Simulation summary

B trapped at a vacancy of Ta in TaSi2 (P6222) (B next to 4 Si) was studied in r²SCAN, where its closest B-Si contact equals 1.98 Å, its B distance to the closest unrelaxed Si site (occupied sites only) equals 1.65 Å and its B displacement from the center of the nearest Ta vacancy equals 2.7 Å.